{"compound": "Y2S3", "space_group": "Pnma", "system": "carriers: electrons, per-atom: 0.1", "method": "DFT-PBEsol", "superconducting critical temperature T_c with 0.1 extra electrons per atom [K]": 9.7, "anisotropic T_c at a doping of 0.1 electrons per atom [K]": 10.5, "electron-phonon coupling strength with 0.1 extra electrons per atom": 0.88, "logarithmic average phonon frequency ω_log at a doping of 0.1 electrons per atom [meV]": 15.0}